Simulation summary

binary-encounter-Bethe (BEB) theory on G0W0 levels//ωB97X-D3(BJ) predicts that gaseous Sc(NH2)2 (name: diamidoscandium) (remark: not checked against measurements) has an electron-impact ionization rate coefficient (Maxwellian electrons, kT = 2 eV) of 1.6e-15 m³/s, an electron-impact ionization rate coefficient (Maxwellian electrons, kT = 3 eV) of 6.8e-15 m³/s, an electron-impact ionization rate coefficient (Maxwellian electrons, kT = 5 eV) of 2.7e-14 m³/s and an electron-impact ionization rate coefficient (Maxwellian electrons, kT = 10 eV) of 9.9e-14 m³/s.

rev-vdW-DF2 gives CH3CHI on CO-precovered Ir(111) (7.8 CO/nm²) (slab cell with a surface area of 1.03 nm²) (remark: the layer rearranges into a higher form than its reference, and a lower one may exist; an adsorbed state may be short-lived) a net Bader charge on the adsorbate of 0.25 e, a work function change on adsorption of -0.60 eV and a highest harmonic wavenumber of the adsorbate of 3012 cm-1.

ωB97M-V/SMD//B3LYP-D4 with no outer waters gives aqueous [Co(C2H4NO2)(OH)(H2O)3]⁺ (octahedral, singlet, ligand bound by 1 amine N and 1 carboxyl O; ligand, in any protonation state: glycinate) a Wiberg bond order from Co to the ligand's carboxyl O of 0.43, a Wiberg bond order from Co to the ligand's amine N of 0.49, a Wiberg bond order from Co to hydroxide of 0.58, a lowest Wiberg bond order from Co to water of 0.23 and a highest Wiberg bond order from Co to water of 0.27.

r²SCAN gives the complex formed by H in an interstitial position and F replacing O in rhombohedral perovskite LaAlO3 (q = 0) a Bader charge of Al (one atom 1.9 Å from the defect's centre) of 2.50 e, a Bader charge of Al (one atom 2.2 Å from the defect's centre) of 2.52 e, a Bader charge of La (one atom 2.5 Å from the defect's centre) of 2.10 e, a Bader charge of O (one atom 2.5 Å from the defect's centre) of -1.56 e, a Bader charge of O (mean over 2 atoms 2.6 Å from the defect's centre) of -1.56 e and a Bader charge of La (one atom 2.6 Å from the defect's centre) of 2.10 e.

HSE predicts that Tc replacing Hf in monoclinic HfO2 (charge +2, spin 1/2, about C1 symmetry, nucleus: O with 1 Tc at 1.82 Å and 2 Hf at 2.24 to 2.25 Å, 1.82 Å from the atom with the most spin) has an isotropic ¹⁷O hyperfine coupling a of 1.80 MHz, an axial ¹⁷O hyperfine coupling b (A∥ = a + 2b) of -12.1 MHz, a quadrupole coupling eQVzz/h of ¹⁷O of 5.15 MHz, a field-gradient asymmetry η of 0.48, a net spin on the atom (in its Voronoi cell) of 0.022 electrons and a net p spin on the atom (in its PAW sphere) of 0.003 electrons.

HSE gives Ta on Zr's site next to Y on Zr's site in monoclinic ZrO2 in P21/c (in its lowest form at each charge) (remark: its two charges lie on unlike sites or axes; not checked against measurements) a transition level above valence band (0/-1) of 4.79 eV, a pressure coefficient of the transition level's height above the valence band (0/-1) of 8 meV/GPa and a pressure coefficient of the transition level's depth below the conduction band (0/-1) of -12 meV/GPa.

HSE06 ΔSCF on r²SCAN geometries gives an O atom (neighbours Zn at 1.89 Å (which has 4 O), Zn at 1.92 Å (4 O), In at 2.15 Å (5 O); 3.09 Å from the defect) at an O vacancy holding one H (charge -1; as H on metal; the missing O was bonded to 2 In and 2 Zn; nearest metals In at 2.2 Å, In at 2.3 Å, Zn at 2.4 Å, Ga at 2.9 Å and Zn at 3.0 Å) in amorphous In-Ga-Zn oxide (In:Ga:Zn = 2:1:3) (remark: not checked against measurements; a learned potential made the glass; it may ionize in a larger cell; metals trap two of the electrons, and in HSE06 such forms are almost never as stable as charge +1; without the cell's charged background, about 0.2 eV higher per unit of positive charge) a core-level O 1s binding-energy shift (relative to its element's mean in the defect-free film) of -0.51 eV.

RPBE//r²SCAN+rVV10 predicts that the removal of one surface atom as GaF3(g) on GaN(0001), with three F for every four top Ga atoms, after replacing 2.9 N per nm² by 3 F each (1.05 nm² slab cell) (remark: not checked against measurements; a rebuilt layer, which a real surface needn't reach; an upper bound; the polar slab has an unscreened field) has a removal energy (at the easiest site found, with any ligands taken from the surface) of 0.11 eV.

r²SCAN+rVV10 predicts that monoclinic (P21/c) Hf0.75Zr0.25O2 with Y on 12.5% of the cation sites and compensating vacancies on 3.12% of the O sites (stress-free, one quasi-random Hf21Zr7Y4O62 cell) has a mean Bader charge of Y of 2.24 e, a mean Bader charge of Hf of 2.72 e, a mean Bader charge of Zr of 2.67 e and a mean Bader charge of O of -1.37 e.

HSE gives Te on Se's site in rhombohedral Bi2Se3 in R-3m (on the 6c site with 3 Bi neighbours at a mean 2.85 Å, with the pure elements as reservoirs) (remark: not checked against measurements) a formation energy with Fermi level in mid gap of 0.26 eV, a most stable charge with Fermi level in mid gap of 0.00 e and a formation energy with Fermi level at valence band top (charge 0) of 0.26 eV.

HSE predicts that the divacancy in C in Fd-3m (charge -1, spin 1/2, about Cs symmetry, nucleus: C with 3 C at 1.49 to 1.51 Å, 3.04 Å from the atom with the most spin, mean of 2 alike) (remark: may be spin-contaminated) has an isotropic ¹³C hyperfine coupling a of -213 MHz, an axial ¹³C hyperfine coupling b (A∥ = a + 2b) of -56.3 MHz, a net spin on the atom (in its Voronoi cell) of -0.543 electrons, a net s spin on the atom (in its PAW sphere) of -0.039 electrons and a net p spin on the atom (in its PAW sphere) of -0.315 electrons.

PBEsol + Kubo-Greenwood predicts that randomly placed Cu atoms on Si sites in NiSi2 in Fm-3m (5.8 per 100 lattice sites, or 9% of the Si sites, atoms at rest, averaged over directions) (remark: over 15% unsure, as the sampled cells differ) has a residual resistivity of 34.6 μΩ cm and a residual resistivity per defect concentration of 6.0 μΩ cm per % of sites.

r²SCAN ΔSCF gives an O atom (neighbours Ga at 1.84 Å (which has 4 O), Ga at 1.84 Å (4 O), In at 2.26 Å (6 O)) in a-InGaO (In:Ga = 1:5) (pristine, quenched model 3) (remark: not checked against measurements; a learned potential made the glass) a core-level O 1s binding-energy shift (relative to its element's mean in the defect-free film) of -0.08 eV.

r²SCAN predicts that an O vacancy near the interface of amorphous La2O3 on amorphous HfO2 (4.5 Å into the amorphous La2O3 from interface 2, at a site bonded to 4 La) (remark: one site in one model; not converged with the cell's size; a lower structure may be missing; the same calculation in HSE06 missed its lab check) has a transition level above valence band of amorphous La2O3 (+2/+1) of 2.49 eV.

transition-state theory on PBEsol with r²SCAN+rVV10's prefactor predicts that a single Fe adatom at an A step (with a square microfacet) of Ag(111) (remark: the same calculation in r2SCAN+rVV10 missed its lab check on barriers) has a rate per path of hopping on the terrace (25 °C) of 7.7e+10 s⁻¹.

HSE06 ΔSCF on r²SCAN geometries gives the complex formed by a N vacancy defect and Ca replacing Al in Al1 N1 (charge +2, atom: Al with 4 N at 1.83 to 2.12 Å and 3 Al at 2.60 to 2.61 Å, 2.7 Å from the defect) (remark: such values missed their lab check, which had only other elements) a core-level Al 2p binding-energy shift (relative to the perfect crystal) of 1.41 eV.